First-principles data

According to scalar-relativistic LDA, a two-atom system of uncharged Al and Mo in free space (different orbitals for different spins, lowest state found) (remark: unlike r2SCAN's) has a net number of unpaired electrons at 1.2 Å of 1. At the scalar-relativistic ωB97M-V level, a two-atom system of uncharged P and Cu in free space (different orbitals for different spins, lowest state found) (remark: unlike r2SCAN's) shows a net number of unpaired electrons at 0.8 Å of 0.00.